Simulation summary

Na4CuPt3O8 (C2/m); r²SCAN; electron density of states mass 17 m_e; effective density of conduction states at 300 K 1.8e+21 per cm³; distance to the next conduction band of its spin 0.87 eV; hole mass 4.3 m_e; hole density of states mass 5.1 m_e; effective density of valence states at 300 K 2.9e+20 per cm³